DFT results

Within PBEsol+SOC, Fe3Al (Fm-3m) (+2% biaxial strain in the (111) plane, other dimensions held) is found to have a density of states within about 0.2 eV of the Fermi energy of 0.904 states/eV per atom, a maximum local spin moment of 2.363 μB and a largest absolute orbital contribution to an atom's magnetic moment of 0.066 μB. In the lab, unstrained Fe3Al (D03, Fm-3m) shows an ordered moment of 1.46 μB (for Fe, Fe1 site).